reaction Hf(CH3)2Cp2* + H* → Hf(CH3)2(Cp)* + CpH* on Hf/N-terminated HfN(100); rev-vdW-DF2 (remark: the saddle is only one stage's, and another may be higher; DFT didn't follow the whole path); dTS(Hf-C), breaking bond: 2.52 angstrom; forming C-H bond distance at the TS: 1.55 angstrom; absolute value of the transition-state imaginary frequency, frozen slab: 1245 cm⁻¹; net Bader charge of the adsorbate at the transition state: -1.26 e; zero-point vibrational energy correction to the forward reaction barrier: -0.09 eV